{"formula": "a free-standing (100) film of 6 cation layers cut from non-polar orthorhombic (Pbcn) HfO2", "case": "indexed on a 4.9 × 5.7 × 5.2 Å cell, at +3% biaxial strain, bare", "xc": "r2SCAN+rVV10", "remark": "not checked against measurements", "CN_eff (cation layer 1 from the surface, two-face average)": 4.5, "CN_eff (cation layer 2 from the surface, two-face average)": 6.0, "CN_eff (cation layer 3 from the surface, two-face average)": 5.9}
{"formula": "substrate-free Hf0.5Zr0.5O2 film with a thickness of 6 cation layers, cut parallel to the (010) plane of the polar Pca21 crystal", "case": "polar axis c, Hf and Zr in alternate planes, with 2 × (O replaced by 2 F) on each face per 27 Å² cell", "xc": "r2SCAN+rVV10", "remark": "not checked against measurements; it may have no barrier to the lower form; only metastable", "CN_eff (cation layer 1 from the surface, two-face average)": 6.7, "CN_eff (cation layer 2 from the surface, two-face average)": 6.4, "CN_eff (cation layer 3 from the surface, two-face average)": 6.6}
{"formula": "freestanding (110)-oriented monoclinic ZrO2 (P21/c) thin film with a thickness of 8 cation layers", "case": "with 3 × (O replaced by 2 F) on each face per 39 Å² cell", "xc": "r2SCAN+rVV10", "remark": "not checked against measurements", "CN_eff (cation layer 1 from the surface, two-face average)": 5.5, "CN_eff (cation layer 2 from the surface, two-face average)": 7.4, "CN_eff (cation layer 3 from the surface, two-face average)": 6.7, "CN_eff (cation layer 4 from the surface, two-face average)": 6.7}